DFT results

Within HSE06 hybrid DFT, Th3NpO4Se4 [I4mm, No. 107] is found to have a net spin moment of 0.3 μB/atom.

Within r2SCAN+rVV10, FePt5Zn4 [P4/mmm] is found to have a net spin moment of 0.4 μB/atom.

Pt8Ni [I4/mmm] was studied in GGA-PBEsol (remark: doubtful), where its net spin moment equals 0.2 μB/atom.

The (110) surface of Cs2KCrBr6 [Fm-3m, No. 225] (thickness t = 15.7 Å) was studied in GGA-PBEsol, where its net spin moment equals 0.3 μB/atom.

Within GGA-PBEsol, the (11-20) surface of RbErO2 [R-3m, No. 166] (thickness t = 5.2 Å) is found to have a net spin moment of 0.8 μB/atom.

The (100) surface of BaCuCoF6 [C2, No. 5] (thickness t = 11.2 Å) was studied in r2SCAN meta-GGA, where its net spin moment equals 0.4 μB/atom.

Within GGA-PBEsol, the (001) surface of Mg5MnPt6 [Immm, No. 71] (thickness t = 18.7 Å) is found to have a net spin moment of 0.4 μB/atom.

Within r2SCAN meta-GGA, Ni3Co4Al [P4/mmm, No. 123] is found to have a net spin moment of 1.1 μB/atom.

Within WC, the (101) surface of rutile VO2 [P42/mnm] (4.8 Å film) is found to have a net spin moment of 0.3 μB/atom.

Within GGA-PBEsol, a (100)-oriented slab of ScMnSi (slab thickness of about 8 Å, indexed in the ordered cell, Mn atoms nearest the surface replaced with V) is found to have a net spin moment of 0.1 μB/atom.

The (11-20) surface of CrAlF6 [R-3] (5.0 Å film) was studied in PBEsol+SOC, where its net spin moment equals 0.4 μB/atom.

Within PBEsol+D3(BJ), the (100) surface of Ca2CuF8 [C2/m, No. 12] (thickness t = 8.9 Å) is found to have a net spin moment of 0.1 μB/atom.